DFT results

Formula & Case & Method & Remark & Result \\
\hline
cyclo[CCCH$_{2}$CHCCHCHCH]* on Rh(100) & - & optB88-vdW//rev-vdW-DF2 & the same calculation in rev-vdW-DF2 missed its lab check & energy of formation from CH$_{4}$(g) and H$_{2}$(g) 7.62 eV \\
Cu(acac) adsorbed on Al/Cu-terminated θ-CuAl2(101) & acac: acetylacetonate & RPBE//rev-vdW-DF2 & the same calculation in rev-vdW-DF2 missed its lab check; some starts fell apart, so it may be short-lived & formation energy ΔE$_{f}$ with respect to solid copper and gaseous CH$_{4}$, H$_{2}$O and H$_{2}$ 5.28 eV \\
Al(CH$_{3}$CH(CH$_{2}$)CH$_{3}$)2 on the Al termination of NiAl(100) & - & rev-vdW-DF2 & this method missed its lab check; some starts fell apart, so it may be short-lived & formation energy referenced to solid Al and gas-phase CH$_{4}$ and H$_{2}$ 3.56 eV \\
AlH(CH3) adsorbed on Al/Ir-terminated IrAl(110) precovered with 2.9 CH2CHCH2 per nm² & 1.02 nm² cell & optB88-vdW//rev-vdW-DF2 & the same calculation in rev-vdW-DF2 missed its lab check on clean surfaces; a bond is so stretched that an adsorbate may be little more than its pieces & formation energy relative to Al(s) and CH$_{4}$(g) -1.64 eV; weakening of adsorption relative to the clean surface (positive if weaker) 0.21 eV \\
HCO on the (111) surface of iridium precovered with 2.9 CH$_{2}$CHCH$_{2}$ species per nm² & periodic surface cell of 1.03 square nanometres & RPBE//rev-vdW-DF2 & the same calculation in rev-vdW-DF2 missed its lab check on clean surfaces & formation energy referenced to gas-phase CH$_{4}$, H$_{2}$O and H$_{2}$ 2.17 eV; weakening of adsorption relative to the clean surface (positive if weaker) 0.38 eV \\
OOH adsorbed on Ru(0001) precovered with 1.9 chd per nm² & 1.59 nm² cell, chd: 1,3-cyclohexadiene & RPBE//rev-vdW-DF2 & the same calculation in rev-vdW-DF2 missed its lab check on clean surfaces; an adsorbed state may be short-lived & energy of formation from H$_{2}$O(g) and H$_{2}$(g) 3.39 eV \\
SiBrCH$_{3}$ adsorbed on the Mo(110) surface & - & r2SCAN+rVV10//rev-vdW-DF2 & the same calculation in rev-vdW-DF2 missed its lab check; some starts fell apart, so it may be short-lived & formation energy w.r.t. CH$_{4}$(g) + SiH$_{4}$(g) + HBr(g) + H$_{2}$(g) -2.05 eV \\
C_Si near the 4H-SiC(1-100)/SiO$_{2}$ interface & 0.3 Å into the amorphous SiO2 from interface 1, at a site bonded to 1 C + 3 O, Fermi level at the VBM of 4H-SiC, against graphite and Si & r2SCAN & one site in one model; involves a charge that breaks a bond of the interface's own; not checked against measurements & formation energy (q = -1) 8.61 eV \\
SiH$_{3}$SiH$_{2}$ on Ni/Si-terminated NiSi(111) with 6.9 preadsorbed Cl atoms/nm² & periodic surface cell of 1.16 square nanometres & RPBE//rev-vdW-DF2 & the same calculation in rev-vdW-DF2 missed its lab check on clean surfaces & energy of formation from SiH$_{4}$(g) and H$_{2}$(g) 0.44 eV; weakening of adsorption relative to the clean surface (positive if weaker) 0.82 eV \\